Simulation summary

When Ba5Cu2In (#140) is calculated with r2SCAN meta-GGA, the energy width ΔE of the hyperbolic window is 0.00 eV and the mean interband ε″ (800–2500 nm) is 31.
When Y2NiCu3Ga4 (P-4m2) is calculated with r2SCAN meta-GGA, the energy width ΔE of the hyperbolic window is 0.00 eV and the mean interband ε″ (800–2500 nm) is 33.
When BaMg2InGa (I4mm) is calculated with r2SCAN meta-GGA, the energy width ΔE of the hyperbolic window is 0.00 eV and the mean interband ε″ (800–2500 nm) is 18.
We ran r2SCAN meta-GGA on La3Pd4Ga4 (#71) and found that its energy width ΔE of the hyperbolic window is 0.00 eV and its mean interband ε″ (800–2500 nm) is 38.
We ran r2SCAN meta-GGA on LaMgNiSi2 (#119) and found that its energy width ΔE of the hyperbolic window is 0.00 eV and its mean interband ε″ (800–2500 nm) is 25.
When ScIn2 (Cmmm) is calculated with r2SCAN meta-GGA, the energy width ΔE of the hyperbolic window is 0.00 eV and the mean interband ε″ (800–2500 nm) is 41.
When LaPtZn2Si (Imm2) is calculated with r2SCAN meta-GGA, the energy width ΔE of the hyperbolic window is 0.00 eV and the mean interband ε″ (800–2500 nm) is 31.
We ran r2SCAN meta-GGA on CeNi3 (P63/mmc) and found that its energy width ΔE of the hyperbolic window is 0.00 eV and its mean interband ε″ (800–2500 nm) is 58.
We ran r2SCAN meta-GGA on CuPd2Se2 (#72) and found that its energy width ΔE of the hyperbolic window is 0.00 eV and its mean interband ε″ (800–2500 nm) is 39.
We ran r2SCAN meta-GGA on SrCa2Al6 (P6/mmm) and found that its energy width ΔE of the hyperbolic window is 0.35 eV and its mean interband ε″ (800–2500 nm) is 8.8.
When Y4Pd2Zn5 (#10) is calculated with r2SCAN meta-GGA, the energy width ΔE of the hyperbolic window is 0.00 eV and the mean interband ε″ (800–2500 nm) is 44.
We ran r2SCAN meta-GGA on Nb5Pd4Au (P4/mmm) and found that its energy width ΔE of the hyperbolic window is 0.00 eV and its mean interband ε″ (800–2500 nm) is 50.
We ran r2SCAN meta-GGA on La2Ni4Al3 (#64) and found that its energy width ΔE of the hyperbolic window is 0.00 eV and its mean interband ε″ (800–2500 nm) is 42.
When CrB-type ScGa is calculated with r2SCAN meta-GGA, the energy width ΔE of the hyperbolic window is 0.00 eV and the mean interband ε″ (800–2500 nm) is 26.
We ran r2SCAN meta-GGA on PtAg2Zn3 (#65) and found that its energy width ΔE of the hyperbolic window is 0.00 eV and its mean interband ε″ (800–2500 nm) is 29.
We ran r2SCAN meta-GGA on Mg2NiSn2 (#141) and found that its energy width ΔE of the hyperbolic window is 0.00 eV and its mean interband ε″ (800–2500 nm) is 49.
When Mg5Ag4Sn (#123) is calculated with r2SCAN meta-GGA, the energy width ΔE of the hyperbolic window is 0.00 eV and the mean interband ε″ (800–2500 nm) is 46.
When Mg2SbN (#194) is calculated with r2SCAN meta-GGA, the energy width ΔE of the hyperbolic window is 1.45 eV and the mean interband ε″ (800–2500 nm) is 0.75.
When Y2Cu6Al (P-3m1) is calculated with r2SCAN meta-GGA, the energy width ΔE of the hyperbolic window is 0.00 eV and the mean interband ε″ (800–2500 nm) is 54.
We ran r2SCAN meta-GGA on La3Cu2Au3 (Cmcm) and found that its energy width ΔE of the hyperbolic window is 0.00 eV and its mean interband ε″ (800–2500 nm) is 48.
When Sc2MgIn5 (#38) is calculated with r2SCAN meta-GGA, the energy width ΔE of the hyperbolic window is 0.00 eV and the mean interband ε″ (800–2500 nm) is 52.
We ran r2SCAN meta-GGA on Ta6Nb5Sb (#71) and found that its energy width ΔE of the hyperbolic window is 0.00 eV and its mean interband ε″ (800–2500 nm) is 69.
When V2MnNi9 (P4/mmm) is calculated with r2SCAN meta-GGA, the energy width ΔE of the hyperbolic window is 0.00 eV and the mean interband ε″ (800–2500 nm) is 62.
We ran r2SCAN+rVV10 on BaYTe2 (#166) and found that its energy width ΔE of the hyperbolic window is 0.00 eV and its mean interband ε″ (800–2500 nm) is 3.6.